Calculated properties

We ran HSEsol on the (100) face of VPd2NiGe2 in P2_1/m (film thickness 18.6 Å) and found that its density of states within about 0.2 eV of the Fermi level is 0.420 states/eV per atom.

When the (010) face of La3Pt2NiZnSn2 in Amm2 (film thickness 19.4 Å) is calculated with DFT (PBEsol), the density of states within about 0.2 eV of the Fermi level is 0.688 states/eV per atom.

We ran r2SCAN+SOC on the (10-11) face of hexagonal ditantalum nitride in P-31m (film thickness 10.0 Å) and found that its density of states within about 0.2 eV of the Fermi level is 0.539 states/eV per atom.

When the (010) face of La2CoPtGe4 in Amm2 (film thickness 8.6 Å) is calculated with DFT (r2SCAN), the density of states within about 0.2 eV of the Fermi level is 0.543 states/eV per atom.

We ran r2SCAN-L on HfAuAl in P-6m2 and found that its density of states within about 0.2 eV of the Fermi level is 0.469 states/eV per atom and its mean Fermi velocity is 5.199 10⁵ m/s.

We ran vdW-DF3-opt2 on the (110) face of Pt2Pd3Cu in P4/mmm (film thickness 3.9 Å) (remark: doubtful) and found that its density of states within about 0.2 eV of the Fermi level is 1.528 states/eV per atom.

We ran r2SCAN+rVV10 on HfZr2STe5 in Cm and found that its density of states within about 0.2 eV of the Fermi level is 0.177 states/eV per atom.

We ran DFT (r2SCAN) on the (100) surface of RuO2 in P42/mnm (8.9 Å film) and found that its density of states within about 0.2 eV of the Fermi level is 0.505 states/eV per atom.

When Pt8Ge in I4/mmm is calculated with vdW-DF3-opt2, the density of states within about 0.2 eV of the Fermi level is 1.040 states/eV per atom.

When the (100) surface of Sr2Cu2Zn in Immm (8.5 Å film) is calculated with DFT (r2SCAN), the density of states within about 0.2 eV of the Fermi level is 0.616 states/eV per atom.

We ran r2SCAN+D3(BJ)-ATM+SOC on the (110) face of ZrTa2NbN4 in P4mm (film thickness 4.4 Å) and found that its density of states within about 0.2 eV of the Fermi level is 0.500 states/eV per atom.

When ScIrGa in P-62m is calculated with DFT (PBEsol), the density of states within about 0.2 eV of the Fermi level is 0.701 states/eV per atom.

When the (010) face of Ca3Pd2Au in Cmmm (film thickness 22.2 Å) is calculated with r2SCAN+SOC, the density of states within about 0.2 eV of the Fermi level is 0.358 states/eV per atom.

When the (11-20) surface of LaNiCuGa in R3m (4.2 Å film) is calculated with MS-B86bl, the density of states within about 0.2 eV of the Fermi level is 0.996 states/eV per atom.

When Y3Cu2In3 in P-62m is calculated with OFR2, the density of states within about 0.2 eV of the Fermi level is 0.582 states/eV per atom.

We ran DFT (r2SCAN) on a (100) thin film of Ni2AuZn (thickness t ≈ 8 Å (ordered-cell indices), Pt substitution at the outermost Au sites) (remark: doubtful: the cells may be in different spin or electronic states, so their differences needn't come from the stated change) and found that its density of states within about 0.2 eV of the Fermi level is 0.784 states/eV per atom.

When Pd3Ag in P6_3/mmc is calculated with vdW-DF-cx, the density of states within about 0.2 eV of the Fermi level is 1.195 states/eV per atom.

When the (0001) face of Ag4In in R-3m (film thickness 11.7 Å) is calculated with mBEEF (remark: doubtful), the density of states within about 0.2 eV of the Fermi level is 0.366 states/eV per atom.

We ran r2SCAN+rVV10 on Ir3Ni7 in C2/m and found that its density of states within about 0.2 eV of the Fermi level is 1.636 states/eV per atom.

When the (001) surface of CoSn4 in I41/acd (11.5 Å film) is calculated with DFT (LDA) (remark: doubtful), the density of states within about 0.2 eV of the Fermi level is 0.638 states/eV per atom.

We ran MS-B86bl on the (110) face of Zr4N in Cmce (film thickness 5.6 Å) and found that its density of states within about 0.2 eV of the Fermi level is 1.058 states/eV per atom.

We ran hybrid DFT (HSE06) on the (11-20) surface of TaRuGe in P-6m2 (4.3 Å film) (remark: doubtful) and found that its density of states within about 0.2 eV of the Fermi level is 0.617 states/eV per atom.

When the (110) surface of Mg3La4Ge in P4/mmm (13.9 Å film) is calculated with hybrid DFT (HSE06), the density of states within about 0.2 eV of the Fermi level is 0.707 states/eV per atom.

We ran hybrid DFT (HSE06) on the (100) face of Sn5Se5S in C2/m (film thickness 12.2 Å) and found that its density of states within about 0.2 eV of the Fermi level is 0.410 states/eV per atom.